Simulation summary

Cd3Be2STe4 in Cm / PET-OMAD-S (machine-learned potential) / shear modulus (Hill average): 20.27 GPa / Young's modulus (Hill average): 53.37 GPa / Poisson's ratio (Hill average): 0.317 / longitudinal speed of sound in a polycrystal: 3.688 km/s / transverse speed of sound in a polycrystal: 1.910 km/s / elastic Debye temperature: 212.6 K
LiRa2ReO6 in Fm-3m / DFT-PBEsol / shear modulus (Hill average): 42.71 GPa / Young's modulus (Hill average): 110.8 GPa / elastic constant C11: 122.6 GPa / elastic constant C12: 75.02 GPa / elastic constant C44: 63.15 GPa